inverse spinel Mg2SnO4 (space group Imma), (110) surface; r²SCAN+rVV10; surface energy 1.54 J m-2
(110)-oriented VAl surface (space group P4/mmm, #123); r2SCAN meta-GGA; surface energy 1.86 J m-2
(21-30)-oriented NiAs-type PtPb surface; r2SCAN meta-GGA; surface energy 0.77 J m-2
(001)-oriented Sc3Sb2Te surface (space group I4/mmm, #139); r2SCAN meta-GGA; surface energy 0.51 J m-2
CuGaTeS (space group Cc), (110) surface; r²SCAN+rVV10; surface energy 0.59 J m-2
Ca6Al2O (space group C2/m), (11-1) surface; r2SCAN meta-GGA; surface energy 0.72 J m-2
(100)-oriented YMoB3 surface (space group P21/m, #11); r2SCAN meta-GGA; surface energy 2.36 J m-2
(100)-oriented BaSrHfNbO6 surface (space group F-43m, #216); r2SCAN meta-GGA; surface energy 1.21 J m-2